compound, symmetry, case, method, remark, result
Ni_1 on clean ZrN(100), -, -, transition-state theory on RPBE with r2SCAN+rVV10's prefactor, the same calculation in r2SCAN+rVV10 missed its lab check on barriers; the program warned about an electronic state, per-path rate constant for hopping in the lowest-barrier direction at 25 °C 6100 s⁻¹; per-path rate constant for hopping in the lowest-barrier direction at 100 °C 310000 s⁻¹; per-path rate constant for hopping in the lowest-barrier direction at 250 °C 2.7e+07 s⁻¹; per-path rate constant for hopping in the lowest-barrier direction at 400 °C 3.2e+08 s⁻¹
beta-Ga2O3, C2/m, "Mg on Ga's site next to a vacancy of Ga, on the Ga site with 4 O neighbours at a mean 1.84 Å and the Ga site with 6 O neighbours at a mean 2.00 Å, net spin 2 μB at charge -2 and 1 μB at charge -3, in a metastable form at charge -2", DD-r2SCAN, "the pair isn't bound at some charges; an unsure charge correction; its two charges lie on unlike sites; such barriers missed their lab check, and real ones can be far lower", Marcus activation energy for electron capture by the defect in charge state -2 0.37 eV
ordered Hf0.5Zr0.5O2, Pc, "Ta-F pair (Ta_Hf–F_O), polar orthorhombic phase, Hf and Zr in alternate (001) planes, charge -1, spin 1/2, on the O site with 2 Hf and 2 Zr at a mean 2.19 Å, about C1 symmetry, nucleus: Ta with 6 O at 1.99 to 2.42 Å and 1 Zr at 2.91 Å, part of the defect and with the most spin", DD-PBE0 on HSE06 geometries, this charge is never the stable one, Voronoi spin population of the atom 0.563 electrons
Si replacing Hf near the interface of an amorphous HfO2 layer on amorphous InGaZn4O7, -, "2.5 Å into the amorphous HfO2 from interface 1, at a site bonded to 7 O", DFT (r2SCAN), one site in one model; includes a wider rearrangement of the stack; involves a charge at which the stack's own anions bond to each other; not converged with the cell's size; the same calculation in HSE06 missed its lab check, effective Hubbard correlation energy U of the defect at charge +1 -0.16 eV
non-crystalline In-Ga oxide of metal composition In:Ga = 1:5, -, "O atom (bonded to 3 Ga; 3.13 Å from the defect) at an O vacancy (charge 0; the missing O was bonded to 3 Ga; nearest metals Ga at 1.5 Å, Ga at 2.0 Å, Ga at 2.1 Å, In at 3.5 Å and Ga at 3.7 Å)", DFT (r2SCAN), such values missed their lab check; a learned potential made the glass, ¹⁷O quadrupole coupling C_Q (eQV_zz/h) 5.43 MHz; ηQ 0.68
Al(C2H5)3 on Al/Rh-terminated RhAl(110) in the presence of preadsorbed chlorine (5.9 × 10¹⁴ atoms/cm²), -, 1.01 nm² cell, optB88-vdW//rev-vdW-DF2, "the same calculation in rev-vdW-DF2 missed its lab check on clean surfaces; the layer rearranges into a higher form than its reference, and a lower one may exist; it may split as it lands; it binds differently on the clean surface", adsorption energy penalty vs. the clean surface (positive = weaker binding) 0.52 eV
restructured form of adsorbate-free C54-TiSi2(001) after adsorbing 0.6 Br per nm², -, "removal of one surface atom as Ti(g), 1.57 nm² cell", RPBE//r2SCAN+rVV10, "not checked against measurements; a rebuilt layer, which a real surface needn't reach; an upper bound", "ΔE_removal at the most favorable site found, with any ligands drawn from the surface 6.45 eV"
otherwise clean germanium (001)-(2×1) surface, -, "reaction Si2H5* → SiH2* + SiH3* (decomposition of an adsorbed fragment; the group's SiH3 moves to a surface Ge atom that is bonded to its site, and its Si atom bonds to a surface Ge atom that is bonded to its site) at neighbouring atoms of two dimers in one row (Ge-Si2H5 and Ge-H), 2.56 nm² cell", HSE06-D3(BJ)//r2SCAN+rVV10, "r2SCAN+rVV10 missed its lab check on barriers; a state with two lone dangling bonds may have a lower, spin-polarized form", "forward reaction barrier, Ea,fwd 0.52 eV; reverse activation energy 0.51 eV"
amorphous CaMgSi2O6, -, "reaction Ca-O + H2 → Ca-H + H-O of one molecule with one Ca-O bond, at one 2.33 Å bond picked as typical, with the attacked Ca bonded to 8 O, and the leaving O to 1 Si, 1 Mg and 2 Ca at angles of 84°, 91° and 140° to the bond", transition-state theory on r2SCAN+rVV10, "not checked against measurements; a learned potential made the glass; other bonds change too; may be several orders of magnitude too high; the search is unsure in glasses with a metal; includes the molecule's move from another atom, where it may react more easily; rough, as the saddle's unstable mode wasn't resolved; no tunnelling or back reaction", "lg k at 25 °C (rate constant k in s⁻¹, reactant molecule already beside the bond) -12.2"
SiH3SiH2–H bond-breaking step Si2H6* → SiH3SiH2* + H* on Si-terminated t-MoSi2(112) with 9.7 CO nm⁻² preadsorbed, -, 1.24 nm² cell, RPBE//rev-vdW-DF2, "the layer has a lower arrangement that the search missed; the surface itself rearranges; the layer rearranges into a higher form than its reference, and a lower one may exist; may include a further rebuilding of the surface; a lower path may have been missed; any barrier to entering the layer is left out; the top lies below the separated reactants or products", TS energy vs. gas-phase reactant 1.45 eV
KTaO3, Pm-3m, "cubic perovskite structure, in tension along [110], other stresses relaxed", DFT (r2SCAN), "run without spin, though a magnetic state lies lower at the highest stress; past the first instability in r2SCAN", "lowest normal-mode frequency of a small supercell at tensile strain ε = 1% (centre-of-mass translations omitted, negative for an unstable mode) -1.73 THz; lowest normal-mode frequency of a small supercell at tensile strain ε = 2.5% (centre-of-mass translations omitted, negative for an unstable mode) -3.48 THz; lowest normal-mode frequency of a small supercell at tensile strain ε = 5% (centre-of-mass translations omitted, negative for an unstable mode) -5.46 THz; lowest normal-mode frequency of a small supercell at tensile strain ε = 7.5% (centre-of-mass translations omitted, negative for an unstable mode) -7.08 THz; lowest normal-mode frequency of a small supercell at tensile strain ε = 12.5% (centre-of-mass translations omitted, negative for an unstable mode) -10.58 THz; lowest normal-mode frequency of a small supercell at tensile strain ε = 20% (centre-of-mass translations omitted, negative for an unstable mode) -14.78 THz"
Si replacing Al near the interface of an amorphous Al2O3 layer on amorphous SiO2, -, "4.9 Å into the amorphous Al2O3 from interface 2, at a site bonded to 5 O", DFT (r2SCAN), one site in one model; includes a wider rearrangement of the stack; not converged with the cell's size; the same calculation in HSE06 missed its lab check, effective Hubbard correlation energy U of the defect at charge 0 -0.61 eV
zinc-blende AlAs, -, "vacancy-Be pair (Va_As–Be_Al), charge -1, Cs symmetry, local vibrational mode: the highest of 3", RPBE at r2SCAN's lattice, -, harmonic frequency calculated in the 64-atom host supercell with one k-point 564 1/cm
bare anatase TiO2(101), -, "Br atom (bonded to H, and to Ti of the surface) of intact adsorbed HBr, coverage 0.86 per nm²", HSE06 ΔSCF on r2SCAN+rVV10 geometries, "not checked against measurements; at best metastable, as a reacted form is lower", Br 3d5/2 binding energy shift relative to Br bonded to H in gas-phase HBr -0.53 eV
monoclinic ZrO2, -, "Al-Al pair (Al_Zr–Al_Zr), charge 0, atom: Al with 6 O at 1.84 to 2.20 Å, part of the defect", PBEsol ΔSCF on r2SCAN geometries, "such values missed their lab check, which had only other elements", ΔEB(Al 2p) relative to Al_Zr (q = -1) -0.39 eV
Mg occupying an interfacial Si site in the coincidence-matched Si-terminated CoSi2(111)/Ta-terminated WC-type TaN(0001) heterostructure, -, "one solute atom per 0.86 nm², matched at 7:12 surface cells, rotated by 10.9°, TaN strained by -2.2% and -2.2%", DFT (PBEsol), "not checked against measurements; an idealized interface, with no sites tried inside the TaN", energy of the solute at its most stable segregation site minus that on a substitutional site in bulk CoSi2 -0.82 eV
amorphous SiO2 between Mo(110) electrodes with 1.8 more O per nm², -, "Mo atom (bonded to 1 C at 1.96 Å, 1 O at 2.22 Å and 6 Mo at 2.58 to 3.31 Å; bonded to the added C; in the electrode's outer plane) at interstitial C (0.3 Å outside the electrode's outer plane) in a stack", r2SCAN ΔSCF, "atoms' shifts narrowly missed their lab check; one small model of the interface; the stack has a lower, rebuilt form", Mo 3d CLS vs. the same atom with the defect absent 0.28 eV
"SiH2I2(ads) → SiHI2(ads) + H(ads) on Mo3Si(110) (Si termination, O precoverage 17.0 nm⁻²)", -, 1.35 nm² cell, harmonic transition-state theory on RPBE//rev-vdW-DF2, "the layer has a lower arrangement that the search missed; the barrier may be too high, as the path starts above the reactants' lowest state; the saddle has no imaginary mode on a rigid slab; the surface itself rearranges; counts from the reactant's rearranged layer; the top may be too high, as its layer is in a higher form than the reactant's; the search may have missed a lower arrangement of the layer; may include a further rebuilding of the surface; any barrier to entering the layer is left out; the saddle is mainly another motion than the bond's breaking", "log10 γ (reaction probability per gas-phase collision with the surface, no blocking by the layer, 300 °C) -15.1"
amorphous InGaZnO4 generated with a cooling rate of 270 K/ps, -, "O atom (bonded to 1 In and 2 Ga; 3.68 Å from the defect) at an O vacancy with one H 2.1 Å away (charge -1; as H on metal; the missing O was bonded to 1 Ga and 3 Zn; the metals nearest to the vacant site are Ga at 1.7 Å, Zn at 1.8 Å, Zn at 2.0 Å, Zn at 2.6 Å and Zn at 2.7 Å)", HSE06 on r2SCAN geometries, "such values missed their lab check; a learned potential made the glass; it may ionize in a larger cell; metals trap two of the electrons, and in HSE06 such forms are almost never as stable as charge +1; includes a lasting rearrangement of the glass", ¹⁷O quadrupole coupling C_Q (eQV_zz/h) 4.54 MHz
an extra Ti atom in amorphous Ga2O3, -, "charge +4, mean over cells", RPA on r2SCAN's orbitals, not checked against measurements; a learned potential made the glass; a lower path may be missing; from 1 of 2 cells, "correction to the r2SCAN migration barrier, 10 Å from the minimum-energy site 0.18 eV"
antipolar orthorhombic (Pbca) Hf0.25Zr0.75O2 with Gd on 6.25% of the cation sites and compensating vacancies on 1.56% of the O sites, -, "stress-free, one quasi-random Zr23Hf7Gd2O63 cell", HSE06 on r2SCAN+rVV10 geometries, not checked against measurements; 4f levels left out, calculated energy band gap (counting any defect levels) 5.02 eV
atomic oxygen adsorbed on RuAl(110) exposing both Al and Ru atoms, -, -, r2SCAN+rVV10//rev-vdW-DF2, the same calculation in rev-vdW-DF2 missed its lab check; the slab's lower magnetic state isn't used, "E_f (vs. H2O(g), H2(g)) -0.86 eV"
rhombohedral LaAlO3, R-3c, "Sr on La's site next to Sr on La's site, in its lowest form at each charge", DFT (r2SCAN), "rough, as the host's stress is far from linear; the pair may not be bound; not checked against measurements", "minimum eigenvalue of the elastic dipole tensor P(q = -2), electron chemical potential at the VBM (positive for a defect that expands the host) -0.8 eV; intermediate principal double-force moment of the defect (elastic dipole, positive = expansive), charge -2, Fermi level at the top of the valence band 0.6 eV; elastic dipole tensor, max. principal value (q = -2, EF at VBM, > 0 for expansion) 3.3 eV"
"ScF3(100), fivefold site", -, "reaction Sc* + 3 F* + CF3COOH(g) → Sc vacancy + ScF2(CF3COO)(g) + HF(g) at a top Sc atom (originally bonded to 5 F), 1.62 nm² cell", HSE06-D3(BJ)//r2SCAN+rVV10, r2SCAN+rVV10 missed its lab check on which materials etch; includes a rearrangement of the surface; the vacancy's form may be peculiar to r2SCAN+rVV10, net reaction energy per atom removed 5.48 eV